First-principles data

## Al2 Pd1 Se4 (P$\bar{4}$2m, no. 111)
DFT-r2SCAN results
V/N: 24.3 Å³/atom

## Pb3 S3 Se2 Sn2 (R3m, no. 160), at p = 0.5 GPa
DFT-r2SCAN results
wavenumber of the lowest-lying optical phonon at the Brillouin zone centre (negative if imaginary): -26.62 1/cm

## Ag1 B1 Ti1 (Cmcm, no. 63), biaxially strained by +2.4% in the (100) plane
DFT-PBEsol results
V/N: 12.6 Å³/atom

## S2 Sc2 Te1 (Cc, no. 9)
DFT-PBEsol results
V/N: 22.6 Å³/atom

## Mn1 Pt5 (Cmmm, no. 65), biaxially strained by -1% in the (010) plane
DFT-r2SCAN results
remark: without LO-TO splitting
ω$_{max}$(Γ): 216 1/cm

## ordered Mg$_{0.5}$Hg$_{0.5}$Te (Pmn2$_1$, no. 31), at p = 2 GPa
DFT-HSE06 results
d$_{max}$ from Hg to its first coordination shell: 2.809 Å
ΔV/V: -4.564 %

## Ca2 Ga1 Pt2 (C2/m, no. 12)
DFT (LDA) results
density of states within about 0.4 eV of the Fermi energy: 0.428 states/eV per atom

## ordered Zr$_{0.5}$Ti$_{0.5}$Al$_3$ (P4/mmm, no. 123)
MACE-MPA-0 (machine-learned potential) results
ΔE$_f$: -0.43 eV/atom

## ZrPd2P2 (P-3m1)
PET-OMat-S (machine-learned potential) results
c$_{44}$: 59.61 GPa
ν$_{VRH}$: 0.335
aggregate compressional wave velocity V$_P$: 5.417 km s⁻¹
S-wave velocity of the polycrystalline material: 2.698 km s⁻¹
Debye temperature from elastic constants: 352.1 K

## Hf1 O3 Zn1 (R3c, no. 161)
PET-OMAD-S+D3(BJ) (machine-learned potential) results
arithmetic mean of the Voigt and Reuss shear moduli: 69.00 GPa
VRH-averaged elastic modulus E: 184.2 GPa
c$_{11}$: 296.3 GPa
c$_{12}$: 158.6 GPa
c$_{13}$: 132.9 GPa
c$_{33}$: 245.6 GPa

## Y2ZnPd3 (R-3m)
DFT-r2SCAN results
ΔE$_f$: -0.79 eV/atom

## AgInTe$_2$ (silver indium ditelluride) (I$\bar{4}$2d, no. 122)
DFT-PBEsol results
remark: doubtful: the gap is so narrow that the bands may be crossed or inverted
calculated direct gap E$_g$,dir: 0.076 eV
measured: smallest direct gap = 1.12 eV (300 K, absorption)

## Na1 S1 Se1 Y1 (Cmm2, no. 35), with the lattice vectors of YAgSSe
MACE-MPA-0 (machine-learned potential) results
wavenumber of the lowest-lying optical phonon at the Brillouin zone centre (negative if imaginary): -75.30 1/cm

## Ag1 Ni1 Ru1 Ta1 (Pmmm, no. 47)
DFT-PBEsol results
density of states within about 0.2 eV of the Fermi energy: 0.222 states/eV per atom
average v$_F$: 3.684 10⁵ m/s
arithmetic mean of the Voigt and Reuss shear moduli: 106.2 GPa
VRH-averaged elastic modulus E: 276.7 GPa
direction-averaged ω$_p$: 2.699 eV
bulk resistivity × MFP, directional mean: 36.92 10⁻¹⁶ Ω m²

## Ge1 Rb2 S4 Zn1 (I$\bar{4}$2m, no. 121)
DFT-HSE06 results
wavenumber of the lowest-lying optical phonon at the Brillouin zone centre (negative if imaginary): 43.66 1/cm

## Au4 Ti1 (I4/m, no. 87)
WC results
density of states within about 0.4 eV of the Fermi energy: 0.745 states/eV per atom